Compound	Space group	System	Theory	Result
Cu3Mg2CdSb4	#111	-	PET-OMat-S (machine-learned potential)	volume per atom 25.1 Å3/atom
MnZnO2	#26	-3% biaxial strain in the (001) plane	WC	magnetic moment 1.24 μB/atom